DFT results

the (10-1) ordered Hg0.5Cd0.25Zn0.25S surface (Cm, No. 8) was studied in r²SCAN, where its surface energy equals 0.36 J/m2.
Ti3W2SbAs9 (C2/m) was studied in r²SCAN, where its volume equals 17.9 Å³/atom.
Within r²SCAN, Sr2Pr2O5 (R-3m, No. 166) (elements: metals) is found to have an energy of the cheapest swap of two unlike atoms of 0.51 eV.
Within GGA-PBEsol, ScAl (Pm-3m, No. 221) is found to have a bulk modulus of 79 GPa.
IrPd7Sb8 (P-3m1) was studied in r²SCAN, where its net moment equals 0.00 μB/atom.
SrPd(SO3)2 (P-1) was studied in r2SCAN+rVV10, where its net moment equals 0.00 μB/atom.
the (010) La4Ac2CuW2O13Cl5 surface (P-1, No. 2) was studied in r2SCAN+rVV10, where its surface energy equals 0.74 J/m2.
MoTe (P6/m, No. 175) (NSP calculation) was studied in r²SCAN, where its density equals 4.61 g/cm³, its cohesive energy equals 4.22 eV/atom and its states at Fermi level equals 0.36 per eV per atom.
Within r²SCAN, HfTaV2ReOs (Cm) is found to have a density of 14.61 g/cm³, an energy above competing phases of 92 meV/atom, a cohesive energy of 6.97 eV/atom and a states at Fermi level of 0.68 per eV per atom.
Ba5In4Sn4Br2 (R-3m, No. 166) was studied in r2SCAN+rVV10, where its calculated band gap equals 0.00 eV.
Ga2GeO5 (Pnnm, No. 58) was studied in HSE, where its least vertical distance from the electrons' band to the next, near its edge, in HSE06, up to 5 eV equals 2.75 eV.
Within r2SCAN+U, hexagonal SrNiO3 (P63/mmc) is found to have a net moment of 0.00 μB/atom.
Within r2SCAN+U, scaled to measurement, Sr3Lu2Si3O12 (Ia-3d, No. 230) is found to have an energy of Mn²⁺'s emission from r2SCAN+U of 1.79 eV.
PdAu2 (Immm, No. 71) was studied in r²SCAN, where its energy of formation equals -0.10 eV/atom.
LiBaAs (P-6m2) was studied in r²SCAN, where its shear modulus equals 25 GPa and its Young's modulus equals 61 GPa.
Within r²SCAN, the (114) scheelite-type DyVO4 surface is found to have a surface energy of 1.03 J/m2.
Within r²SCAN, TaV2C (Cmcm, No. 63) is found to have a volume of 11.8 Å³/atom.
Ru4GaAl4Ge (Amm2) was studied in r²SCAN, where its net moment equals 0.00 μB/atom.
Within r²SCAN, the (0001) RuZn surface (R-3m, No. 166) is found to have a surface energy of 0.80 J/m2.
Within r²SCAN, Nb6O (Pmma, No. 51) is found to have an energy of formation of -0.60 eV/atom.
Within r2SCAN+U, the (001) Mg9MnO10 surface (Cmmm, No. 65) is found to have a surface energy of 1.03 J/m2.
Within r²SCAN, DyCo2B2 (I4/mmm, No. 139) is found to have a bulk modulus of 157 GPa.
ordered CdTe0.5S0.5 (P-4m2, No. 115) was studied in the study of doping limits (r2SCAN+rVV10, against HSE06's band edges), where its p-type doping limit above the valence-band top equals -0.16 eV and its n-type doping limit below the conduction-band bottom equals -0.66 eV.
Y12ScMg45 (R3m, No. 160) was studied in r²SCAN, where its bulk modulus equals 44 GPa.